First-principles data

Compound	Symmetry	Case	Theory	Remark	Work function [eV]
PdAu2In(100) surface	I-4m2	8.2 Å thick layer	HSE06	-	4.54
B19 WIr	Pmma	(001) surface, 19.2 Å film	r2SCAN	-	5.11
Zr2AuC	Cmcm	(100) surface, 6.5 Å film	HISS	-	3.45
Ag7Cu(100) surface	Cmmm	19.4 Å thick layer	r2SCAN	-	4.21
MoAlSb	-	(100) thin film, thickness of about 9 Å, with substitution of the outermost Al by Tl	PBEsol	-	4.11
Fe2AlSi(110) surface	P4/mmm	3.9 Å thick layer	r2SCAN	-	4.45
Pd6Ga8Al(10-11) surface	R-3	11.7 Å thick layer	r2SCAN+SOC	-	4.41
NbV2W3Mo6	Cmmm	(010) surface, 9.4 Å film	MS-PBEl	-	4.05
Nb2GaN(10-10) surface	P63/mmc	10.8 Å thick layer	PBEsol	-	4.07
MgZrPd2	Fm-3m	(110) surface, 6.9 Å film	mBEEF	-	4.08
HfZr3S8	-	arsenic substitutional on sulfur (As_S) (next to 3 Zr) in a sheet, 1-in-24 replacement	r2SCAN	-	6.54
Rh7Ni2(0001) surface	P-31m	12.8 Å thick layer	vdW-DF-C09	-	5.30
Mo2Al(10-11) surface	P-3m1	11.0 Å thick layer	LDA	-	4.17
Y3Si	-	(010) film, about 14 Å thick	rev-vdW-DF2	-	3.05
HfW2TiO8	Immm	(001) surface, 3.4 Å film	PBEsol	-	4.72
Sc5ZrSb6	C2/m	(010) surface, 6.1 Å film	PBEsol	-	4.07
Ag7In3(100) surface	C2/m	7.3 Å thick layer	WC	-	4.15
MgSc5Ir4	P4/mmm	(110) surface, 8.9 Å film	r2SCAN+D3(BJ)	-	3.96
Au2Sn3(0001) surface	P63/mmc	13.1 Å thick layer	SG4	-	3.95
Co3Pt5(110) surface	P4/mmm	5.7 Å thick layer	PBEsol	-	5.38
YFeIrSi2(100) surface	I-4m2	8.0 Å thick layer	HSE06	doubtful	4.24
IrNi3CuAl5(110) surface	P4mm	4.1 Å thick layer	HISS	-	4.85
Hf4AuGaN2	P-6m2	(11-20) surface, 6.4 Å film	r2SCAN	-	3.36
CaIrGaAl	R3m	(11-20) surface, 12.8 Å film	vdW-DF-cx	-	3.71
V3Cr2Ru(101) surface	P4/mmm	5.5 Å thick layer	PBEsol	-	4.07
Mg3PtAl3Ge2(10-10) surface	P-62m	11.7 Å thick layer	HSE06	-	3.92
Ag5Cu4	Fmm2	(010) surface, 5.9 Å film	r2SCAN	-	4.31
HfZrSbAs(11-20) surface	P-3m1	9.7 Å thick layer	vdW-DF3-opt1	-	4.20
CoAgAl2	I-4m2	(100) surface, 11.0 Å film	LDA	-	4.17
Na2SrCoO4(100) surface	I-4	8.5 Å thick layer	PBEsol	-	4.79
TiNiSb	F-43m	(110) surface, 12.5 Å film	r2SCAN	-	4.41
Co4Pt3Ni	Immm	(010) surface, 9.3 Å film	HISS	doubtful: the cells may be in different spin or electronic states, so their differences needn't come from the stated change	4.69